- V₀.₅Mo₀.₅ in Im-3m, cubic, disordered solid solution: r2SCAN average first-neighbour V–V interatomic distance 2.65 Å, average first-neighbour V–Mo interatomic distance 2.65 Å, average first-neighbour Mo–Mo interatomic distance 2.67 Å